manganese gallium nitride (Pm-3m)
functional: PBE
net magnetization: 0.62 μB/atom

SnTiN2 (R-3m)
functional: r²SCAN
DOS within ~0.2 eV of EF: 0.161 states/eV per atom
mean Fermi velocity ⟨vF⟩: 2.868 10⁵ m/s

h-BN (P63/mmc), -1% biaxial strain in the (0001) plane
functional: rev-vdW-DF2
strain energy per atom: 6.389 meV atom⁻¹
average in-plane stress (tensile positive): -11.38 GPa

Sr2RhO2S2 (Imm2), -1.5% uniaxial strain along [001]
functional: PBE
first-shell S bond distance (max.): 2.561 Å
mean lateral strain ε_lat: 0.398 %